DFT results

Crystal; Symmetry; Case; Functional; Remark; Result
CuInIr4O8; F-43m, no. 216; +2.4% uniaxial strain along [110], other dimensions held; LDA; -; density of states within about 0.4 eV of the Fermi level 0.376 states/eV per atom
LiFe6Ga4; R-3m; -4.5% biaxial strain in the (0001) plane, other dimensions held; PBE; -; "density of states within about 0.4 eV of the Fermi level 0.501 states/eV per atom; spin polarisation near the Fermi level -24.06 %; largest spin moment on one atom 1.963 μB"
In3Al3N5P; P3m1, no. 156; -; LDA; -; density of states within about 0.4 eV of the Fermi level 0.119 states/eV per atom
Pb3HfNb2O9; Cmmm; -; r2SCAN; -; density of states within about 0.4 eV of the Fermi level 0.302 states/eV per atom
LiAgGa2; P2/m, no. 10; -; SCAN; -; density of states within about 0.4 eV of the Fermi level 0.260 states/eV per atom
B6N5Sb; Amm2, no. 38; -; r2SCAN; -; density of states within about 0.4 eV of the Fermi level 0.126 states/eV per atom
elemental antimony; I4_1/amd, no. 141; -; WC; -; density of states within about 0.4 eV of the Fermi level 0.528 states/eV per atom
TaMo3S6Se2; Imm2, no. 44; +2% uniaxial strain along [100]; AM05; doubtful; density of states within about 0.4 eV of the Fermi level 0.232 states/eV per atom
Ti3NbAl2C2; P3m1, no. 156; -; PBE; -; density of states within about 0.4 eV of the Fermi level 0.363 states/eV per atom
Hf2Zr5N7; C2/m, no. 12; -; PBEsol; -; density of states within about 0.4 eV of the Fermi level 0.313 states/eV per atom
ZrTiSn2S8; P2/m, no. 10; -; r2SCAN; -; density of states within about 0.4 eV of the Fermi level 0.100 states/eV per atom
Ba2Pt5Pd5; Cmmm; -0.75% biaxial strain in the (001) plane; PBEsol; -; "density of states within about 0.4 eV of the Fermi level 0.732 states/eV per atom; energy relative to the unstrained cell 1.959 meV/atom; mean in-plane stress, positive in tension -1.982 GPa"
zirconium diarsenide; Pnma, no. 62; -; r2SCAN; -; density of states within about 0.4 eV of the Fermi level 0.160 states/eV per atom
Si5GeSb8; Pm, no. 6; +3% uniaxial strain along [100], other dimensions held; PBEsol; doubtful; density of states within about 0.4 eV of the Fermi level 0.314 states/eV per atom
VMoGe4; P21/m; -; PBEsol; -; density of states within about 0.4 eV of the Fermi level 0.431 states/eV per atom
Y2Bi2AsCl; P3m1, no. 156; -; PBE+D3(BJ); -; density of states within about 0.4 eV of the Fermi level 0.666 states/eV per atom
Ni2SnBi; P-6m2, no. 187; at 16 GPa; r2SCAN; -; density of states within about 0.4 eV of the Fermi level 0.445 states/eV per atom
NbW3Se8; Imm2, no. 44; +1% biaxial strain in the (010) plane; PBE+D3(BJ); doubtful; density of states within about 0.4 eV of the Fermi level 0.261 states/eV per atom
orthorhombic ruthenium diboride; -; -; PBEsol; -; density of states within about 0.4 eV of the Fermi level 0.248 states/eV per atom
Nb5MoC3As3; P3m1; -; PBE; -; density of states within about 0.4 eV of the Fermi level 0.579 states/eV per atom
Ti3CN2; C2/m, no. 12; Immm order; TPSS; -; density of states within about 0.4 eV of the Fermi level 0.346 states/eV per atom
SrFeO2; P4/mmm, no. 123; spins alternating (100) planes; WC; doubtful; density of states within about 0.4 eV of the Fermi level 0.521 states/eV per atom
AuCuSn2; P-31m, no. 162; -; PBEsol; -; density of states within about 0.4 eV of the Fermi level 0.341 states/eV per atom
Si3C; P3m1, no. 156; +0.8% biaxial strain in the (0001) plane; GFN1-xTB (tight binding); -; "density of states within about 0.4 eV of the Fermi level 0.171 states/eV per atom; energy relative to the unstrained cell 1.474 meV/atom; mean in-plane stress, positive in tension 1.801 GPa"